aqueous [Mn(C2H3N3)2(H2O)4]²⁺ (octahedral, sextet, ligand bound by 2 ring N, protonated at ring N ×2; ligand, in any protonation state: 1,2,4-triazole) was studied in B3LYP-D4/C-PCM with no outer waters, where its shortest bond length from Mn to the ligand's ring N equals 2.212 Å, its longest bond length from Mn to the ligand's ring N equals 2.224 Å, its shortest Mn–O(aqua) bond length equals 2.224 Å and its largest Mn–Ow bond distance equals 2.262 Å.